Computed values

When Cs$_{2}$PtF$_{6}$ (P-3m1) is calculated with LDA, the volume is 17 Å³/atom.
We ran r2SCAN+D3(BJ) on Ge3Si (Pmm2) and found that its volume is 22 Å³/atom.
We ran EAM (force field) on Co2NiPd2Pt5Cu6 (P1) and found that its volume is 13 Å³/atom.
We ran PBEsol on Rb$_{4}$PtAs$_{2}$ (R-3m) and found that its volume is 39 Å³/atom.
When Y$_{4}$SeS$_{4}$ (P-1) is calculated with MACE-MPA-0 (machine-learned potential), the volume is 25 Å³/atom.
When VSi2O6 (C2/c) is calculated with CHGNet 0.3.0 (machine-learned potential), the volume is 12 Å³/atom.
When Al$_{2}$Si$_{2}$O$_{7}$ (P2$_{1}$/c) is calculated with PBEsol, the volume is 10 Å³/atom.
When Rb$_{2}$CdCl$_{2}$Br$_{2}$ (I4/mmm) is calculated with MS1, the volume is 35 Å³/atom.
When HfTaPtS6 (Cm) is calculated with rev-vdW-DF2 (remark: doubtful: it relaxed to a cell whose proportions differ from the given one's by over 8%), the volume is 20 Å³/atom.
We ran r2SCAN on Hg6TeSSe4 (Cm) and found that its volume is 30 Å³/atom.
We ran PBEsol on TbRh2B2C (I4/mmm, no. 139) and found that its volume is 12 Å³/atom.
When Mn$_{2}$Co$_{3}$Si (Cmmm) is calculated with PBEsol, the volume is 11 Å³/atom.